Computed values

| formula | symmetry | case | functional | remark | highest-frequency Γ mode without LO–TO splitting [cm-1] |
|---|---|---|---|---|---|
| Sb₂SO₆ | C2/c, monoclinic | - | r2SCAN | without LO-TO splitting | 1190 |
| AgSc₂AsSe₂ | I4̄m2, tetragonal | on the lattice of AgGa2AsSe2 | r2SCAN | without LO-TO splitting | 342 |
| chalcopyrite CdGeP2 | I-42d | -1.5% uniaxial strain along [001], other dimensions held | PET-OMat-S (machine-learned potential) | without LO-TO splitting | 373 |
| CdSnS₂ | Amm2, orthorhombic | - | r2SCAN+rVV10 | without LO-TO splitting | 219 |